First-principles data

FeScNbO6 (P1), element: Li | r2SCAN+U | calculated band gap after filling with lithium 2.75 eV
Cd2Mn3O8 (C2/m) | r2SCAN+U | calculated band gap after filling with lithium 0.54 eV
LiCrTiO4 (Imma), element: Li | r2SCAN+U | calculated band gap after filling with lithium 1.05 eV
powellite (CaMoO4), element: Li | r2SCAN+U | calculated band gap after filling with lithium 1.81 eV